DFT results

Crystal & Functional & Remark & Bader charge of the Ti atom (charge -1) [e] & Net spin moment (charge -2) [μB] & Distance from the Ti atom to its nearest neighbour, Se (charge -2) [Å] & Bader charge of the Ti atom (charge -2) [e] \\
\hline
vacancy–substitutional complex V_Se–Ti_W in a freestanding 2H-WSe$_2$ sheet & HSE & such sites, shapes and spins missed their lab check & 1.55 & 0.0 & 2.51 & 1.54 \\